Crystal  System  Method  Remark  Result
polar orthorhombic (Pca21) Hf0.5Zr0.5O2 with Zn on 6.25% of the cation sites and compensating vacancies on 3.12% of the O sites  stress-free, one quasi-random Hf15Zr15Zn2O62 cell, single domain, axis 1 the long one and 3 along the polarization as counted from fluorite  GGA-PBEsol  not checked against measurements  piezoelectric stress coefficient e33 -0.91 C/m2; piezoelectric stress coefficient e31 -0.93 C/m2; piezoelectric stress coefficient e32 -1.23 C/m2; piezoelectric stress coefficient e15 -0.01 C/m2; piezoelectric stress coefficient e24 0.75 C/m2
w-GaN:La with La at 33.3% of cation sites  (0001) film, biaxial strain ε = -1%, one Ga32La16N48 quasirandom cell, no domain walls  r²SCAN  not checked against measurements  piezoelectric stress coefficient e33 0.62 C/m2; piezoelectric stress coefficient e31 -0.98 C/m2; piezoelectric stress coefficient e15 -0.75 C/m2; e31,f -1.26 C/m2
Pca2₁ HfO2 with 6.25% Si on the cation sites  (001) film with εxx = εyy = -1% in the film plane, one quasirandom Hf30Si2O64 supercell, monodomain, index 1 for the long axis, index 3 for the polarization direction relative to fluorite  GGA-PBEsol  not checked against measurements  piezoelectric stress coefficient e33 -1.54 C/m2; piezoelectric stress coefficient e31 -2.12 C/m2; piezoelectric stress coefficient e32 -1.70 C/m2; piezoelectric stress coefficient e15 -0.41 C/m2; piezoelectric stress coefficient e24 0.85 C/m2
polar orthorhombic (Pca21) ZrO2 with Ge on 12.5% of the cation sites, with the dopants filling adjacent cation planes in turn, normal to the polar phase's a axis  stress-free, Zr28Ge4O64 cell, single domain, axis 1 the long one and 3 along the polarization as counted from fluorite  LDA  not checked against measurements  piezoelectric stress coefficient e33 -1.78 C/m2; piezoelectric stress coefficient e31 -1.04 C/m2; piezoelectric stress coefficient e32 -1.79 C/m2; piezoelectric stress coefficient e15 -0.15 C/m2; piezoelectric stress coefficient e24 0.81 C/m2
wurtzite AlN with 8.33% Ca and 8.33% Ti on the cation sublattice  (0001) film, biaxial strain ε = -3%, one Al40Ca4Ti4N48 quasirandom cell, no domain walls  r²SCAN+rVV10  not checked against measurements  piezoelectric stress coefficient e33 1.04 C/m2; piezoelectric stress coefficient e31 -0.67 C/m2; piezoelectric stress coefficient e15 -0.55 C/m2; e31,f -1.02 C/m2
wurtzite Al0.67Sc0.33N with 8.33% Ca on the cation sublattice and 8.33% O on the anion sublattice  single-domain, fully relaxed Al28Sc16Ca4N44O4 supercell, one special quasi-random structure  LDA  not checked against measurements  piezoelectric stress coefficient e33 2.70 C/m2; piezoelectric stress coefficient e31 -0.78 C/m2; piezoelectric stress coefficient e15 -0.33 C/m2; e31,f -2.84 C/m2
polar o-HfO2 with 6.25% of the cations replaced by Er and 1.56% of the O sites left vacant as compensation  zero stress, single Hf30Er2O63 SQS, single domain, axis 1 ∥ long axis, axis 3 ∥ P (fluorite reference)  LDA  not checked against measurements  piezoelectric stress coefficient e33 -1.39 C/m2; piezoelectric stress coefficient e31 -1.02 C/m2; piezoelectric stress coefficient e32 -1.30 C/m2; piezoelectric stress coefficient e15 -0.11 C/m2; piezoelectric stress coefficient e24 0.69 C/m2
wurtzite AlN with Ca on 8.33% of the cation sites and Zr on 8.33% of the cation sites  (0001) film at -2% biaxial strain, one quasi-random Al40Ca4Zr4N48 cell, single domain  r²SCAN+rVV10  not checked against measurements  piezoelectric stress coefficient e33 1.27 C/m2; piezoelectric stress coefficient e31 -0.74 C/m2; piezoelectric stress coefficient e15 -0.53 C/m2; e31,f -1.20 C/m2